Simulation summary

When the F-43m phase of AlSb with Zn-for-Al substitution at 6.25% of the Al positions (doping level 1.1×10²¹ cm⁻³) (without spin-orbit coupling, r2SCAN+rVV10 cell size and shape kept as before doping, periodically spaced neutral dopants) is calculated with LAK on r2SCAN geometries (remark: not checked against measurements), the carrier group velocity at the Fermi surface divided by that of the pristine host band, corrected for the array's zone folding is 1.01, the Bloch spectral weight of the unfolded band at the Fermi level E$_{F}$ is 83 %, the Zn contribution to the band at the Fermi level is 3.9 % and the wavefunction weight of the undoped band on the replaced atom at k$_{F}$ is 1.0 %.

We ran r2SCAN meta-GGA on Ti on Si's site at the Si core of the 90° Shockley partial in SiC [F-43m] (Burgers vector 1/6⟨112⟩, line along ⟨110⟩, glide plane (111), core structure: glide set, with the double-period reconstruction, one defect per 12.3 Å of line) (remark: this method missed its lab check in Si) and found that its segregation energy to the dislocation with E$_{F}$ at VBM + 0.52 eV, sign chosen so that positive means attraction is 1.24 eV and its segregation energy to the dislocation with E$_{F}$ at VBM + 1.72 eV, sign chosen so that positive means attraction is 0.83 eV.

When a complex of a Sn dopant on a Ga site and the In vacancy in IGZO [P2/m] (cation-ordered structure, In site coordinated by 6 O, average distance 2.19 Å, total magnetic moment 2 μB for q = 0 and 1 μB for q = -1) is calculated with DD-r2SCAN (remark: one charge is never the lowest (negative U); the same atoms are lower as another defect), the charge-state transition level (0/-1) referenced to the VBM is 1.71 eV and the charge-state transition level (0/-1) under the CBM is 2.37 eV.

We ran r2SCAN+rVV10 on Sc/P co-substituted Hf$_{0.5}$Zr$_{0.5}$O$_{2}$ (monoclinic, P21/c) with cation fractions of 3.12% and 3.12%, respectively (fully relaxed Hf$_{15}$Zr$_{15}$ScPO$_{64}$ supercell, one special quasi-random structure) and found that its average Bader charge per P atom is 3.85 e.

When AlH2(MeCp) adsorbed on Al-terminated D023-ZrAl3(110) is calculated with RPBE//rev-vdW-DF2 (remark: the same calculation in rev-vdW-DF2 missed its lab check on binding energies), the Gibbs adsorption energy within the harmonic approximation at 200 °C and 10 Pa is -0.09 eV, the Gibbs adsorption energy within the harmonic approximation at 300 °C and 10 Pa is 0.20 eV and the Gibbs adsorption energy within the harmonic approximation at 400 °C and 10 Pa is 0.50 eV.

When a complex of a C dopant on an Al site and the O vacancy in α-alumina (net magnetization 0 μB (q = +3), 1 μB (q = +2), metastable geometry for q = +2) is calculated with DD-r2SCAN (remark: it has rearranged away from the named sites; one charge is never the lowest (negative U); an unsure charge correction; from an extrapolated curve; such barriers missed their lab check, and real ones can be far lower), the classical electron-capture energy barrier from the crossing of the configuration-coordinate curves, initial charge +3 is 1.65 eV.

We ran r2SCAN meta-GGA on an O atom (bonded to 2 In, 1 Ga and 1 Zn; 2.91 Å from the defect) at an O vacancy holding one H (charge -1; as H on metal; the missing O was bonded to 2 In and 1 Ga; nearest metals In at 1.6 Å, In at 2.1 Å, Ga at 2.4 Å, Zn at 3.6 Å and In at 3.9 Å) in amorphous In-Ga-Zn oxide (In:Ga:Zn = 10:1:1) (remark: not checked against measurements; a learned potential made the glass; it may ionize in a larger cell; metals trap two of the electrons, and in HSE06 such forms are almost never as stable as charge +1; without the cell's charged background, about 0.2 eV higher per unit of positive charge; with the core hole its sign may differ) and found that its initial-state O 1s core-level binding energy shift relative to the O average in the defect-free film is 0.34 eV and its O 1s binding energy shift without final-state effects, relative to the same atom in the absence of the defect is -0.25 eV.

When the wet-etch step in which HBr in water breaks the Ga-Sb bond of the GaSb cluster model Ga(OH)$_{2}$(H$_{2}$O)-SbH$_{2}$ (via initial addition of the incoming ligand to the metal, 1 M etchant as a preformed complex, 3 added explicit waters) is calculated with ωB97M-V/C-PCM//B3LYP-D4 (remark: this method missed its lab check; the metal has fewer neighbors than in many solids, so may react far more easily than its film; the metal may hold too few waters; ωB97M-V's barriers on metals are below measured ones), the overall free-energy barrier ΔG‡ (25 °C, largest climb from the reactants or any earlier minimum) is 119.5 kJ/mol and the log10 of the Eyring rate constant per bond (s⁻¹) at 25 °C and 1 M preassociated etchant is -8.1.